Calculated properties

Formula  Space group  Case  Theory  Remark  Result
trigonal Ge₇Sn  P3m1  -  DFT (PBE)  -  theoretical energy separation between the highest filled and lowest empty states 0.000 eV
hexagonal LiNa₂SbO₄  P6̄m2  neutral vacant O site (Va_O) (next to 1 Sb), -1% biaxial strain in the (0001) plane of the ordered structure, 32-atom supercell  hybrid DFT (HSE06)  -  theoretical energy separation between the highest filled and lowest empty states 0.800 eV
rock-salt PbSe  Fm-3m  neutral Li interstitial, 32-atom cell  DFT (PBEsol)  -  theoretical energy separation between the highest filled and lowest empty states 0.000 eV
trigonal GaIn₇N₈  P3m1  neutral vacant In site (Va_In) (site 1 of 7), periodic cell with 48 atoms  SCAN  doubtful: the moment doesn't fit the electron count, so bands are partly filled on this k-mesh  theoretical energy separation between the highest filled and lowest empty states 0.000 eV
orthorhombic SnGeO₄  Cmmm  vanadium substituting for Sn, 1/4 substitution  hybrid DFT (HSE06)  -  theoretical energy separation between the highest filled and lowest empty states 3.087 eV; total spin magnetic moment of the cell 1 μ_B; largest on-site spin moment 0.993 μ_B
monoclinic Ga₆PAs₂Sb₃  Pm  -  DFT (PBEsol)  -  theoretical energy separation between the highest filled and lowest empty states 0.000 eV
trigonal Al₃Ga₂InN₆  P3m1  neutral native Al interstitial (Alᵢ), periodic cell with 48 atoms  PBEsol0  -  theoretical energy separation between the highest filled and lowest empty states 1.131 eV; total spin magnetic moment of the cell 1 μ_B; largest on-site spin moment 0.128 μ_B
hexagonal WSSe  P6̄m2  neutral vacant W site (Va_W) (next to 6 Se), periodic cell with 24 atoms  DFT (PBEsol)  -  theoretical energy separation between the highest filled and lowest empty states 0.000 eV
trigonal Cd₂SrAs₂  P3̄m1  Ba substituting for Sr (Ba_Sr), 1/6 substitution  DFT (PBE)  -  theoretical energy separation between the highest filled and lowest empty states 0.143 eV
monoclinic Sb₆SeTe₈  Cm  -  PBE+D3  -  theoretical energy separation between the highest filled and lowest empty states 0.090 eV
monoclinic MoWS₂Se₂  Pm  Ta substituting for Mo (Ta_Mo) (site 2 of 2), 1/4 substitution  HSE03  -  theoretical energy separation between the highest filled and lowest empty states 0.000 eV
monoclinic CrCuO₂  C2/m  neutral native O interstitial (Oᵢ), periodic cell with 32 atoms  hybrid DFT (HSE06)  -  theoretical energy separation between the highest filled and lowest empty states 1.227 eV; total spin magnetic moment of the cell 2 μ_B; largest on-site spin moment 2.887 μ_B
trigonal Mo₂SSe₂Te  P3m1  -  optB88-vdW  -  theoretical energy separation between the highest filled and lowest empty states 0.094 eV
3R-MoTe2  R3m  Fe substituting for Mo, 14.3% Fe  rev-vdW-DF2  -  theoretical energy separation between the highest filled and lowest empty states 0.034 eV
cubic TaNa₃S₄  P4̄3m  neutral vacant Ta site (Va_Ta), periodic cell with 32 atoms  DFT (LDA)  doubtful: the run may have ended in a false, metastable or unconverged electronic or spin state  theoretical energy separation between the highest filled and lowest empty states 0.000 eV
cubic HgGa₁₅As₁₆  I4̄3m  -  DFT (PBE)  -  theoretical energy separation between the highest filled and lowest empty states 0.000 eV